DFT results

WC predicts that InAgTe₂ chalcopyrite has a shear modulus (Hill average) of 13.22 GPa, a Young's modulus (Hill average) of 36.04 GPa, an elastic constant C11 of 53.73 GPa, an elastic constant C12 of 37.51 GPa, an elastic constant C13 of 39.30 GPa and an elastic constant C33 of 56.20 GPa. PBE+D3(BJ) predicts that a neutral selenium vacancy (site 2 of 4) in ordered In₀.₂₅Ga₀.₇₅Se (P3m1) (32-atom simulation cell, with respect to the elemental phases) has a defect formation energy of 3.06 eV. DFT (LDA) gives a neutral Ge-on-Te antisite (next to 3 Bi and 3 Ge) in a sheet of ScGeBiTe4 (28-atom cell) (remark: doubtful) a work function of 6.01 eV. DFT-PBEsol predicts that HfZrO4 (I41/a) has a lattice constant a of 5.057 Å and a lattice constant c of 10.34 Å. HSE06@PBE predicts that a (1 1 0) slab of 3C-SiC (F4̄3m) (6.2 Å film with H-terminated surfaces) has an electron affinity of 2.35 eV. DFT-PBE gives the (100) surface of Ni3Fe (I4/mmm) (5.3 Å film) a work function of 4.68 eV. DFT-PBE predicts that a (0 1 0) slab of PbCa₂O₄ (Pbam) (14.6 Å thick) has an ionization energy of 4.74 eV. DFT (r2SCAN) gives the (110) surface of SrCd (Pm-3m) (8.4 Å film) a surface energy of 0.59 J/m2.